Computed values

reaction SiF₃-OGa(OH)₂(H₂O) + H2O (aqueous Si–O cleavage, Ga silicate cluster model), 3 further explicit waters, in pure water, associative path
functional: ωB97M-V/C-PCM//B3LYP-D4
remark: this method missed its lab check; includes the metal's uptake of water; the metal may hold too few waters; forms with a further bridge, which can be much lower, were left out
Gibbs free energy change from the separated reactants to the product complex at 25 °C: 4.0 kJ mol⁻¹

Si₀.₅Ge₀.₅(100) with Si–OH and Ge–H on each Si–Ge dimer, placed on alternate sides of the dimer row, reaction O-H* + WF6 → O-WF5* + HF (first ligand exchange), 1.22 nm² cell
functional: transition-state theory on RPBE//r²SCAN+rVV10
remark: r2SCAN+rVV10 missed its lab check on barriers; one random arrangement of the alloy
log10 of the reaction rate per free site in s⁻¹ from the gas at 1 Torr and 100 °C: -14.4
log10 of the reaction rate per free site in s⁻¹ from the gas at 1 Torr and 200 °C: -11.3
log10 of the reaction rate per free site in s⁻¹ from the gas at 1 Torr and 300 °C: -9.2
log10 of the reaction rate per free site in s⁻¹ from the gas at 1 Torr and 400 °C: -7.7

transition state in the aqueous oxidation of the Si-Si bond of SiH2-Si on an edge of a ten-atom cage cut from silicon and capped with H, as on a (100) face (a cluster model of silicon) by H2O2 with HF, 3 further explicit waters, etchant at 1 mol/L, its parts already together, one-step oxidation; at this point: 2 Si-O bonds form, Si-Si breaks, O-O breaks and 4 H transfers
functional: B3LYP-D4/C-PCM
silicon–silicon separation along the bond to the leaving group: 2.475 Å
abs(ν_imag): 513 1/cm
silicon–oxygen separation along the forming bond: 1.819 Å
angle of the bond being formed to the leaving-group bond: 71 °

free-standing (001) slab of monoclinic (P21/c) ZrO₂ with 6 cation layers, 2×1 cell, bare, doped with 1 Hf for Zr per 54 Å² cell, dopants in the outermost cation layer
functional: r²SCAN+rVV10
remark: not checked against measurements
mean Δ bond vector, doped vs undoped, in cation layer 1 from the dopant-side face: 0.03 Å
mean Δ bond vector, doped vs undoped, in cation layer 2 from the dopant-side face: 0.02 Å
mean Δ bond vector, doped vs undoped, in cation layer 3 from the dopant-side face: 0.00 Å
mean Δ bond vector, doped vs undoped, in cation layer 4 from the dopant-side face: 0.00 Å
mean Δ bond vector, doped vs undoped, in cation layer 5 from the dopant-side face: 0.00 Å
mean Δ bond vector, doped vs undoped, in cation layer 6 from the dopant-side face: 0.00 Å

InN (P63mc) with Sn on 6.25% of the In sites (2.0×10²¹ cm⁻³), periodic array of neutral dopants, at the undoped r2SCAN lattice, no spin-orbit coupling
functional: HSE06 on r²SCAN geometries
remark: not checked against measurements
E_F − E_C (rigid-band approximation, undoped host at the same electron concentration): 2.099 eV
Fermi-level DOS of the undoped crystal in the rigid-band approximation (RBA) at the same electron density n: 2.7e+21 per eV per cm³

additional beryllium atom in the amorphous Ru₅₀Ti₅₀ matrix, relaxed from the largest voids, mean over sites
functional: PBEsol on r²SCAN geometries
remark: the same calculation in r2SCAN missed its lab check; a learned potential made the glass; the glass settled further at some sites; single hops understate the barrier to diffusion
E_m of the easiest single hop: 0.85 eV

vacant O site near the boundary between Al₂SiO₅ and GaN(0001), 2.6 Å into the amorphous Al2SiO5 from interface 1, the Ga face, (0001), of GaN against Al2SiO5, at a site bonded to 2 Si
functional: DFT-r2SCAN
remark: one site in one model; shallow levels aren't counted; a nearby site is lower; a lower state of another sort isn't counted; includes a wider rearrangement of the stack; a lower structure may be missing
q(E_F = E_VBM), GaN: 2 e
q (E_F at GaN CBM): 0.00 e

ordered Mg₀.₅Zn₀.₅Se (space group P4̄m2), Ti dopant on a Mg site, an ordered alloy
functional: DD-RSH-CAM
remark: this method missed its lab check on levels
emission FWHM at 300 K for hole capture in charge state 0: 0.38 eV

amorphous indium-gallium oxide (1:2 In:Ga), O atom (bonded to 1 In and 3 Ga; 3.11 Å from the defect) at interstitial H (charge -1; as a hydroxyl; nearest metals Ga at 2.5 Å, Ga at 2.6 Å, In at 2.8 Å, In at 3.0 Å and In at 3.1 Å)
functional: LAK on r²SCAN geometries
remark: such values missed their lab check; a learned potential made the glass; metals trap two of the electrons, and in HSE06 such forms are almost never as stable as charge +1; includes a lasting rearrangement of the glass
¹⁷O quadrupole coupling constant (C_Q): 2.44 MHz

trisilylamine adsorbed on α-cristobalite SiO2(101) with 4.9 F per nm², coverage 0.61 per nm², intact
functional: rev-vdW-DF2//r²SCAN+rVV10
remark: not checked against measurements
E_slab+ads − E_slab − E_ads,free: -0.36 eV

ZrSiO₄ in the amorphous state, one Ne atom, at one cell's bottleneck, in a ring of 2 Zr, 3 Si and 5 O atoms, centred 1.86 Å from the nearest atom of the undisturbed glass, closest contact Ne to O 2.29 Å, at the transition state
functional: r²SCAN+rVV10
remark: a learned potential made the glass
highest harmonic frequency of the guest (host atoms fixed): 370 1/cm
2nd highest guest harmonic frequency in the frozen-host approximation: 240 1/cm

amorphous In-Ga-Zn oxide (In:Ga:Zn = 5:1:6), In atom (bonded to 5 O; 3.61 Å from the defect) at an O vacancy (charge 0; the missing O was bonded to 2 In and 1 Ga; nearest metals In at 1.6 Å, Ga at 1.7 Å, In at 2.4 Å, Zn at 3.3 Å and In at 3.6 Å)
functional: DFT-r2SCAN
remark: such values missed their lab check, which had only other elements; a learned potential made the glass; it may ionize in a larger cell
nuclear quadrupole interaction constant C_Q(¹¹⁵In): 296 MHz
electric field gradient asymmetry parameter: 0.47